DFT results

1. unsupported 5-cation-layer (101) slab cleaved from ferroelectric o-HfO$_2$ (Pca21), bulk polarization along c, pristine surfaces: r2SCAN+rVV10 (remark: not checked against measurements; it may have no barrier to the lower form; only metastable) mean bond length in cation plane 1 from the P+ surface 1.999 angstrom, mean bond length in cation plane 2 from the P+ surface 2.104 angstrom, mean bond length in cation plane 3 from the P+ surface 2.121 angstrom, mean bond length in cation plane 4 from the P+ surface 2.121 angstrom, mean bond length in cation plane 5 from the P+ surface 2.061 angstrom
2. freestanding (100)-oriented antipolar Pbca Hf$_{0.5}$Zr$_{0.5}$O$_2$ thin film with a thickness of 6 cation layers, indices in the a, b, c = 10.0, 5.2, 5.1 Å setting, Hf/Zr alternating plane by plane, adsorbate-free: r2SCAN+rVV10 (remark: not checked against measurements) mean bond length in cation plane 1 from each surface, averaged over both sides 2.080 angstrom, mean bond length in cation plane 2 from each surface, averaged over both sides 2.137 angstrom, mean bond length in cation plane 3 from each surface, averaged over both sides 2.144 angstrom
3. free-standing (100) slab of tetragonal (P42/nmc) ZrO$_2$ with 4 cation layers, orientation given in the axes of a 3.6 × 3.6 × 5.2 Å cell, both faces clean: r2SCAN+rVV10 (remark: not checked against measurements; the film left that phase as it relaxed, and what it became depends on the search) mean bond length in cation plane 1 from each surface, averaged over both sides 2.113 angstrom, mean bond length in cation plane 2 from each surface, averaged over both sides 2.134 angstrom